Calculated properties

Crystal  Space group  System  Method  Remark  Result
As2 O8 Zn3  P2_1/c  positive charge carriers (holes)  r2SCAN with spin–orbit coupling  -  Seebeck coefficient (1e+18 cm⁻³ doping, 300 K) 620 μV/K; Seebeck coefficient (1e+19 cm⁻³ doping, 300 K) 423 μV/K; Seebeck coefficient (1e+20 cm⁻³ doping, 300 K) 232 μV/K; Seebeck coefficient (1e+21 cm⁻³ doping, 300 K) 80 μV/K
Cr1 Ge1 Nb1 O6  P4_2nm  -  r2SCAN+U and HSE06  -  elastic constant C11 305 GPa; elastic constant C12 200 GPa; elastic constant C13 157 GPa; elastic constant C33 493 GPa; elastic constant C44 114 GPa; elastic constant C66 234 GPa
B3 Ca5 F1 O9  Cm  -  r2SCAN meta-GGA  signs depend on the cell's orientation  r13 (ionic) 0.75 pm/V; r11 (ionic) 0.88 pm/V; r33 (ionic) 0.70 pm/V; r51 (ionic) 0.29 pm/V; r31 (ionic) 0.52 pm/V; r42 (ionic) 0.82 pm/V
Na2 O6 Pt1 Te1  P-31c  -  r2SCAN meta-GGA  -  cV(298 K) 0.404 kJ/(kg K)